monolayer SnS2 on Pt3Sn(111) by r²SCAN+rVV10 with HSE06 band edges (remark: this method failed a lab check: a barrier's change between two contacts, against spectra) → electron barrier 0.20 eV, hole barrier 2.263 eV
SiC(100) [F-43m] covered by rock-salt NbN(100) by r²SCAN+rVV10 with HSE06 band edges (remark: this method failed a lab check: a barrier's change between two metals on one substrate) → electron barrier 1.01 eV, hole barrier 1.22 eV
Cu2HgSiS4(010) covered by tetragonal MoO2(100) by r²SCAN+rVV10 with HSE06 band edges (remark: this method failed a lab check: a barrier's change between two metals on one substrate) → electron barrier 0.73 eV, hole barrier 0.91 eV
MoIr on top of InAlAs2(110) by r²SCAN with HSE06 band edges (remark: this method failed its lab check) → electron barrier 0.41 eV, hole barrier 0.95 eV